- W(110)-(2×1)-O (0.5 ML, threefold hollow sites), reaction Ru(EtCp)2 → C14H17Ru* + H* (by C-H scission, on the surface's metal atoms; Ru(EtCp)2 = bis(ethylcyclopentadienyl)ruthenium) at a full inhibitor layer of butanethiol (bound by BuSH → C4H9S* + ½ H2; 5.3 per nm²), surface cell area 1.70 nm²: r²SCAN+rVV10 (remark: not checked against measurements; from a constrained structure, not a true saddle) saddle-point energy relative to the isolated reactants 6.23 eV, activation energy E<sub>a</sub> referenced to the adsorbed state 6.88 eV, change in transition-state energy due to the inhibitor (inhibited − uninhibited, most favorable site on each) 6.72 eV
- OH-terminated amorphous SiO<sub>2</sub> (4.1 OH nm⁻²), reaction [C4H12NSi]* + Mo(PhEt)2 → [C4H12NSi]Mo(PhEt)* + PhEt (Mo(PhEt)2 = bis(ethylbenzene)molybdenum) at a full inhibitor layer of bis(dimethylamino)dimethylsilane (bound by SiMe2(NMe2)2 + H* → SiC4H12N* + C2H7N; 2.1 per nm²), A = 1.45 nm², P = 10 Pa: transition-state theory on optB88-vdW//r²SCAN+rVV10 (remark: not checked against measurements; from a constrained structure, not a true saddle; one patch of a glass that a learned potential made; the slab has a lower form; with estimated vibrations) log10 of the reactive sticking coefficient at 250 °C -15.7